DFT results

According to PET-MAD-S 1.6 (machine-learned potential), the (010) facet of GeSi₂N₄ (P2₁/m, monoclinic) (4.5 Å thick layer) has a surface energy of 2.84 J/m².
According to PBEsol, a thin film exposing the (10-10) face of InN (about 12 Å thick, with aluminum in place of the outermost indium) has an electron affinity of 4.77 eV.
At the LDA level, the (100) surface of SiGe (Pmna) (7.9 Å film, hydrogen-capped) shows an electron affinity of 3.67 eV.
According to HSE06@PBE, a sheet of In2TeSe (R3m) (1 layer) has a theoretical band gap of 1.75 eV.